First-principles data

Within r2SCAN, n = 2 Ruddlesden–Popper Sr3Ti2O7 is found to have a density ρ of 5.04 g/cm³, a formation energy with respect to competing phases of -2 meV/atom and a cohesive energy per atom of 6.28 eV/atom.
Within r2SCAN, Sr9Ge2S8 (space group P2) is found to have a volume of 29.1 Å3/atom.
Within HSEsol, K5LiPb3I12 (space group P2/m) is found to have a calculated VBM–CBM gap of 3.47 eV.
Within r2SCAN, the (201) surface plane of Ti3GeO8 (space group P4_122) is found to have a surface energy σ of 0.80 J/m^2.
CrC16S7F48 (space group Cm) was studied in HSE06, where its calculated VBM–CBM gap equals 3.90 eV.
The (10-14) surface of RbThS2 (space group R-3m) was studied in r2SCAN, where its surface energy σ equals 0.42 J/m^2.
The (010) surface of CuP15 (space group P21) was studied in r2SCAN, where its surface energy σ equals 0.11 J/m^2.
Within HSE06+D3, SiSe2 (space group P4_2/nmc) is found to have an E_f of -0.46 eV/atom. As measured, SiSe2 (phase not stated) has a formation enthalpy of -177.6 kJ/mol (single crystal, 298.15 K, fluorine combustion calorimetry).
Within r2SCAN, the (001) surface of NiAu2O2 (space group R-3m) (slab: large) is found to have a r2SCAN-calculated hydrogen adsorption energy ΔE_H of -1.96 eV.
Ir2Si3Te3 (space group R-3) was studied in r2SCAN+rVV10, where its modulus of rigidity (G) equals 78 GPa and its Young's modulus of elasticity equals 192 GPa.
CsMgHfF7 (space group Cmcm) was studied in r2SCAN+rVV10, where its volume equals 14.5 Å3/atom.
Within r2SCAN, Hf2Zr2Tl3B3 (space group P3m1) is found to have a volume of 17.8 Å3/atom.
Within r2SCAN+U, LiGaMo4O8 (space group F-43m) is found to have a volume of 11.8 Å3/atom.
LiIn14RuO24 (space group P-1) was studied in r2SCAN, where its E_f equals -1.76 eV/atom.
The (0001) surface plane of Li2Ti5B12 (space group R-3m) was studied in r2SCAN+rVV10, where its work function Φ equals 2.86 eV.
Within r2SCAN, from the Fermi surface, HfFeAl (space group Cmcm) is found to have a direction-averaged plasma frequency of 2.99 eV.
The (310) surface plane of Tl2InSe3 (space group Ibam) was studied in r2SCAN+rVV10 (remark: may be polar), where its surface energy σ equals 0.56 J/m^2.
Li2Pt2Ti2O9 (space group P-3c1) was studied in r2SCAN, where its modulus of rigidity (G) equals 49 GPa.
Mg3Al2Si3O12 (space group Ia-3d) (gap: HSE06, wavelength: 589, thickness: 500) was studied in an independent-particle absorption spectrum (r2SCAN, shifted to HSE06's gap), where its calculated absorption onset relative to the band gap equals 0.65 eV, its real refractive index (589 nm) equals 1.69 and its birefringence value (Δn) at λ = 589 nm equals 0.000. Experimentally, Mg3Al2Si3O12 (Ia-3d) has a refractive index of 1.71 (pyrope, garnet, at 589 nm).
The (112) surface plane of V5B6 (space group I4_1/amd) was studied in r2SCAN, where its work function Φ equals 4.64 eV.
Within r2SCAN, the (111) surface plane of NiPd7 (space group Fm-3m) is found to have a surface energy σ of 1.54 J/m^2.
The (113) surface plane of SrLa2Co2ThO8 (space group P4/nbm) was studied in r2SCAN, where its surface energy σ equals 0.81 J/m^2.
Within r2SCAN, Ca4As2Se (space group R-3m) is found to have a net magnetization of 0.00 μ_B/atom.
Within r2SCAN+rVV10, LaPtGa (space group Pnma) is found to have a modulus of rigidity (G) of 28 GPa and a Young's modulus of elasticity of 77 GPa.